Computed values

With GGA-PBEsol, we obtain for cubic Zr-Fe-Zn compound ZrFe2Zn20 (space group #227) an electronic density of states near the Fermi level (within about 0.4 eV) of 0.306 states/eV per atom, a Hill shear modulus of 68.18 GPa, a VRH-averaged elastic modulus E of 171.3 GPa, a C11 of 200.8 GPa, a C12 of 75.31 GPa and a C44 of 72.07 GPa.
Calculations on the (11-20) surface of Mg2LaZn2Sn2 (space group R-3m) (11.7 Å film) with r²SCAN yield a computed band gap of 0.00 eV.